When substitutional C complexed with F at an interstitial site (C_{Si}–Fᵢ) in silicon (charge 0, spin 1/2, about Cs symmetry, nucleus: F with 2 Si at 1.75 to 1.83 Å, part of the defect, 1.83 Å from the atom with the most spin) is calculated with PBEsol on HSE06 geometries (remark: this charge is never the stable one; probably depends on the cell's size), the Voronoi spin population of the atom is 0.015 electrons.